Simulation summary

Compound, System, Functional, Remark, Result
clean AlN(10-10), "Cl atom (bonded to Al of the surface) of the adsorbed product of the step MoO2Cl2 → MoO2Cl* + Cl*, at a coverage of 1.08/nm²", r2SCAN+rVV10, the product may have lower forms, Cl–Al bond length to the surface 2.17 Å; z coordinate relative to the highest non-hydrogen atom of the slab without adsorbate 2.1 Å
a-Si3N4 with 4.3 NH2/nm² and 4.3 NH/nm², "Cl atom (bonded to Al; one of 3 alike) of intact adsorbed AlCl3, at a coverage of 0.86/nm²", r2SCAN+rVV10, "one small patch, and a learned potential made the glass; the surface is metastable, as it has a lower form", bond distance R(Cl–Al) 2.14 Å; z coordinate relative to the highest non-hydrogen atom of the slab without adsorbate 1.3 Å
clean RuAl(110), "Cl atom (in AlCl2; bonded to Al) of reacted AlCl3 (split into AlCl2 (on Ru) and Cl (on Al and Ru)), at a coverage of 1.00/nm²", r2SCAN+rVV10, other products may be lower, bond distance R(Cl–Al) 2.10 Å; z coordinate relative to the highest non-hydrogen atom of the slab without adsorbate 3.9 Å